Computed values

Calculations on Ca$_{2}$TeBr$_{2}$ (P$\bar{3}$m1, #164) with r2SCAN+rVV10 yield a B$_{0}$ of 22 GPa.